Simulation summary

single Mo atom on Se-deficient freestanding monolayer 1H-WSe2, two neighbouring Se atoms removed from the top surface by HSE06+rVV10 on r²SCAN+rVV10 geometries (remark: the same calculation in r2SCAN+rVV10 missed its lab check; the top is a crossing of two electronic states) -> energy at the top of the pass-through barrier, relative to the atom far from the sheet -0.58 eV, energy change from an adatom on the pristine sheet to the transition state for crossing the sheet 0.18 eV
single potassium atom on free-standing graphene with a divacancy whose 4 rim atoms alternate N, O, N, ... by RPBE on r²SCAN+rVV10 geometries (remark: the same calculation in r2SCAN+rVV10 missed its lab check; the top is a crossing of two electronic states) -> energy at the top of the pass-through barrier, relative to the atom far from the sheet 2.05 eV, energy change from an adatom on the pristine sheet to the transition state for crossing the sheet 2.94 eV
one Ir atom on a substrate-free 1T-HfSe2 single layer with an isolated Se vacancy in the upper atomic plane of Se by RPBE on r²SCAN+rVV10 geometries (remark: the same calculation in r2SCAN+rVV10 missed its lab check; may not be converged) -> energy at the top of the pass-through barrier, relative to the atom far from the sheet -4.43 eV, energy change from an adatom on the pristine sheet to the transition state for crossing the sheet -0.13 eV
one Mg atom on free-standing monolayer 1T-TiS2 with one S vacancy in the upper face by RPBE on r²SCAN+rVV10 geometries (remark: the same calculation in r2SCAN+rVV10 missed its lab check) -> energy at the top of the pass-through barrier, relative to the atom far from the sheet 0.19 eV, energy change from an adatom on the pristine sheet to the transition state for crossing the sheet 2.31 eV
one Mn atom on free-standing pristine monolayer InSe by r²SCAN+rVV10 (remark: this method missed its lab check; the top is a crossing of two electronic states; may not be converged) -> energy at the top of the pass-through barrier, relative to the atom far from the sheet -0.54 eV, energy change on moving one Mn atom from the bulk to the transition state for crossing the sheet 2.91 eV
one Al atom on a substrate-free 1T-PtS2 single layer with an isolated S vacancy in the upper atomic plane of S by HSE06+rVV10 on r²SCAN+rVV10 geometries (remark: the same calculation in r2SCAN+rVV10 missed its lab check; may not be converged) -> energy at the top of the pass-through barrier, relative to the atom far from the sheet -1.85 eV, energy change from an adatom on the pristine sheet to the transition state for crossing the sheet -0.18 eV
one Ta atom on free-standing pristine monolayer 1H-MoS2 by r²SCAN+rVV10 (remark: this method missed its lab check) -> energy at the top of the pass-through barrier, relative to the atom far from the sheet -1.24 eV, energy change on moving one Ta atom from the bulk to the transition state for crossing the sheet 7.07 eV
one Fe atom on a free-standing graphene membrane with a F-terminated nanopore made by removing one six-membered ring, with 6 rim atoms bearing one F each by rev-vdW-DF2 on r²SCAN+rVV10 geometries (remark: the same calculation in r2SCAN+rVV10 missed its lab check) -> energy at the top of the pass-through barrier, relative to the atom far from the sheet -0.34 eV, energy change from an adatom on the pristine sheet to the transition state for crossing the sheet 0.20 eV
one W atom on free-standing graphene with a six-atom hole (one ring) whose 6 rim atoms each carry one H by RPBE on r²SCAN+rVV10 geometries (remark: the same calculation in r2SCAN+rVV10 missed its lab check) -> energy at the top of the pass-through barrier, relative to the atom far from the sheet -0.15 eV, energy change from an adatom on the pristine sheet to the transition state for crossing the sheet -0.09 eV
Hf adatom on free-standing O-doped 1H-MoS2 monolayer (one upper-face S replaced by O) by rev-vdW-DF2 on r²SCAN+rVV10 geometries (remark: the same calculation in r2SCAN+rVV10 missed its lab check) -> energy at the top of the pass-through barrier, relative to the atom far from the sheet -1.39 eV, energy change from an adatom on the pristine sheet to the transition state for crossing the sheet 1.22 eV
isolated Au atom on free-standing monolayer octahedral (1T) PtSe2 with one Pt site vacant by r²SCAN+rVV10 (remark: this method missed its lab check) -> energy at the top of the pass-through barrier, relative to the atom far from the sheet -1.63 eV, energy change on moving one Au atom from the bulk to the transition state for crossing the sheet 2.19 eV, energy change from an adatom on the pristine sheet to the transition state for crossing the sheet -0.09 eV
one Pb atom on unsupported monolayer h-BN with a four-atom pore (one B and its three neighbours missing) by RPBE on r²SCAN+rVV10 geometries (remark: the same calculation in r2SCAN+rVV10 missed its lab check; the path didn't fully converge) -> energy at the top of the pass-through barrier, relative to the atom far from the sheet 3.07 eV, energy change from an adatom on the pristine sheet to the transition state for crossing the sheet 3.09 eV
one Mo atom on free-standing monolayer 1T-PtSe2 with one Se vacancy in the upper face by r²SCAN+rVV10 (remark: this method missed its lab check) -> energy at the top of the pass-through barrier, relative to the atom far from the sheet -1.46 eV, energy change on moving one Mo atom from the bulk to the transition state for crossing the sheet 4.53 eV, energy change from an adatom on the pristine sheet to the transition state for crossing the sheet 0.15 eV
one Cr atom on a substrate-free 1T-HfSe2 single layer with an isolated Se vacancy in the upper atomic plane of Se by rev-vdW-DF2 on r²SCAN+rVV10 geometries (remark: the same calculation in r2SCAN+rVV10 missed its lab check; may not be converged) -> energy at the top of the pass-through barrier, relative to the atom far from the sheet -1.17 eV, energy change from an adatom on the pristine sheet to the transition state for crossing the sheet 1.26 eV
atomic sulfur (one atom) on a free-standing pristine two-layer sheet of hexagonal SiO2 by r²SCAN+rVV10 (remark: not checked against measurements; roughly relaxed, and needn't be a minimum or a saddle) -> energy relative to the free atom (held at the neck of the widest channel) 0.42 eV
isolated Zr atom on a suspended pristine 1H-MoTe2 monolayer by HSE06+rVV10 on r²SCAN+rVV10 geometries (remark: the same calculation in r2SCAN+rVV10 missed its lab check; the top is a crossing of two electronic states) -> energy at the top of the pass-through barrier, relative to the atom far from the sheet -2.20 eV
Ta adatom on free-standing h-BN monolayer containing a four-atom nanopore (one N and its three nearest neighbours) with one H attached to each of its 6 rim atoms by RPBE on r²SCAN+rVV10 geometries (remark: the same calculation in r2SCAN+rVV10 missed its lab check) -> energy at the top of the pass-through barrier, relative to the atom far from the sheet 0.44 eV, energy change from an adatom on the pristine sheet to the transition state for crossing the sheet 0.54 eV
Sc adatom on free-standing N-doped monovacancy graphene, with the 3 atoms around the C vacancy replaced by N by r²SCAN+rVV10 (remark: this method missed its lab check; the saddle is unconfirmed; an electronic state is unsure) -> energy at the top of the pass-through barrier, relative to the atom far from the sheet -3.82 eV, energy change on moving one Sc atom from the bulk to the transition state for crossing the sheet 0.38 eV, energy change from an adatom on the pristine sheet to the transition state for crossing the sheet -2.26 eV
W (single atom) / free-standing pristine 1L GaSe by rev-vdW-DF2 on r²SCAN+rVV10 geometries (remark: the same calculation in r2SCAN+rVV10 missed its lab check; the top is a crossing of two electronic states) -> energy at the top of the pass-through barrier, relative to the atom far from the sheet -1.05 eV
Mn single atom on defective free-standing 1H-MoSe2 monolayer with a seven-atom vacancy (1 Mo + its 6 Se neighbours) by r²SCAN+rVV10 (remark: this method missed its lab check; the empty opening is metastable) -> energy at the top of the pass-through barrier, relative to the atom far from the sheet -4.50 eV, energy change on moving one Mn atom from the bulk to the transition state for crossing the sheet -1.04 eV, energy change from an adatom on the pristine sheet to the transition state for crossing the sheet -3.61 eV
one W atom on an unsupported 1H-MoS2 monolayer in which a single Mo is replaced with Nb by HSE06+rVV10 on r²SCAN+rVV10 geometries (remark: the same calculation in r2SCAN+rVV10 missed its lab check; the path crosses beside the opening) -> energy at the top of the pass-through barrier, relative to the atom far from the sheet -1.76 eV, energy change from an adatom on the pristine sheet to the transition state for crossing the sheet 0.08 eV
isolated Ni atom on free-standing monolayer 1H-MoS2 stretched biaxially by 2%, with two closest-spaced S vacancies on opposite faces by HSE06+rVV10 on r²SCAN+rVV10 geometries (remark: the same calculation in r2SCAN+rVV10 missed its lab check; the top is a crossing of two electronic states) -> energy at the top of the pass-through barrier, relative to the atom far from the sheet -2.12 eV, energy change from an adatom on the pristine sheet to the transition state for crossing the sheet 0.26 eV
lone antimony adatom on suspended monolayer 1H-MoSe2 with a molybdenum monovacancy by HSE06+rVV10 on r²SCAN+rVV10 geometries (remark: the same calculation in r2SCAN+rVV10 missed its lab check; the top is a crossing of two electronic states) -> energy at the top of the pass-through barrier, relative to the atom far from the sheet -2.14 eV, energy change from an adatom on the pristine sheet to the transition state for crossing the sheet -1.80 eV
one Br atom on free-standing pristine monolayer h-BN by HSE06-D3(BJ) on r²SCAN+rVV10 geometries (remark: r2SCAN+rVV10 missed the one such barrier measured; bonds of the sheet break open; partly strain, at r2SCAN+rVV10's lattice constant) -> ΔE from the free atom to the saddle point for through-sheet diffusion 10.47 eV, energy relative to ½ Br2 (at the transition state for passing through) 11.62 eV